Computed values

| formula | space group | system | theory | remark | result |
|---|---|---|---|---|---|
| diffusion of the N self-interstitial along the Σ11 (113)[1-10] symmetric tilt grain boundary in rock-salt TiN | - | - | r²SCAN | not checked against measurements | migration barrier (along [1-10]) 0.88 eV; migration barrier (along [33-2]) 2.34 eV; migration barrier in the easiest direction minus the bulk's 0.24 eV; migration barrier in the easiest direction minus the bulk's, plus the segregation energy -5.07 eV |
| adsorbed Si atom on Si-terminated PdSi(001) (MnP structure) | - | lowest-energy termination, no surface reconstruction | r²SCAN | this method missed its lab check on pure metals' adatoms; its lowest form is Si vacancy plus 2 × Si adatom; a lower path may exist; a lower form of the defect may exist; may depend on the cell's size; this ideal face wouldn't be stable in equilibrium | migration barrier (along [010]) 1.19 eV; migration barrier counted from the lowest metastable state on its path (along [010]) 0.69 eV; saddle-point energy relative to the unreconstructed defect (along [010]) 0.98 eV; migration barrier (across [010]) 1.29 eV; migration barrier counted from the lowest metastable state on its path (across [010]) 1.22 eV; saddle-point energy relative to the unreconstructed defect (across [010]) 1.07 eV |
| zinc-blende InP | F-43m | S migration by the interstitial mechanism, path: the lowest for long-range travel, charge 0 | r²SCAN | - | migration barrier 0.90 eV |
| Mo1 P1 | P-6m2, no. 187 | vacancy-mediated migration of Ir, substitutional on the P site, paired with V_P | optB86b-vdW on r2SCAN geometries | not checked against measurements; an upper bound; activation energies built on it missed their lab check | migration barrier (within the (001) plane) 1.90 eV; upper bound on the migration barrier (in all three dimensions) 3.57 eV; top of the highest hop in which the guest moves (above the lowest guest-vacancy pair) 1.29 eV |
| N1 Ta1 | P-62m, no. 189 | Ge hopping between interstitial positions | RPBE on r2SCAN geometries | not checked against measurements | migration barrier (along [001]) 3.66 eV; upper bound on the migration barrier (in all three dimensions) 3.90 eV; energy of the true interstitial above the lowest form, where it takes a host atom's site 2.41 eV; migration barrier as a true interstitial, never resting on a host atom's site 1.49 eV |
| Rh1 Si1 | Pnma, no. 62 | Mn hopping between interstitial positions, lattice constants ordered as b < a < c | RPBE on r2SCAN geometries | not checked against measurements | migration barrier (along [010]) 0.85 eV; migration barrier (within the (100) plane) 0.97 eV; migration barrier (in all three dimensions) 1.50 eV; solution energy at the highest saddle (against bulk Mn) 3.33 eV |
| Ru1 Si1 | Pm-3m, no. 221 | vacancy-mediated migration of Ir, substitutional on the Ru site, paired with V_Ru | PBEsol on r2SCAN geometries | not checked against measurements; an upper bound; activation energies built on it missed their lab check | migration barrier (in all three dimensions) 4.09 eV; top of the highest hop in which the guest moves (above the lowest guest-vacancy pair) 3.89 eV |
| TiSi2 | Cmcm | In migration by the vacancy mechanism, on Si's site, paired with a vacancy of Si, axes a < c < b | PBEsol on r2SCAN geometries | not checked against measurements; activation energies built on it missed their lab check | migration barrier (along [100]) 0.73 eV; upper bound on the migration barrier (within the (010) plane) 0.76 eV; upper bound on the migration barrier (in all three dimensions) 2.26 eV; top of the highest hop in which the guest moves (above the lowest guest-vacancy pair) 0.30 eV |